We ran PBE on C substituting for N in AlN (Fm-3m) (1 in 27) and found that its lattice constant a is 4.085 Å, its doped-site bond distance d_avg, averaged over the 6 nearest neighbours is 2.041 Å and its ΔV/V (per-atom volumes) is 0.628 %.